DFT results

According to DD-PBE0 on HSE06 geometries, the V(O)-V(Zn) complex in B4 ZnO (charge +1, spin 1/2, about C1 symmetry, nucleus: Zn with 4 O at 1.93 to 2.00 Å, 2.0 Å from the atom with the most spin, the lower in isotropic coupling's size of 2 such) (remark: the isotropic part lacks core polarization) has an isotropic part of the zinc-67 hyperfine coupling of -17.7 MHz and an axial hyperfine parameter b(⁶⁷Zn) (where A∥ = a + 2b) of -1.72 MHz.
According to DD-PBE0 on HSE06 geometries, Mg on Zn's site next to a vacancy of Zn in InGaZnO4 (P2/m) (Ga and Zn ordered in rows, charge -1, spin 1/2, about C1 symmetry, nucleus: Zn with 4 O at 1.97 to 1.99 Å, 1.99 Å from the atom with the most spin) (remark: this charge is never the stable one; the isotropic part lacks core polarization) has an isotropic part of the zinc-67 hyperfine coupling of -15.5 MHz and an axial hyperfine parameter b(⁶⁷Zn) (where A∥ = a + 2b) of -1.16 MHz.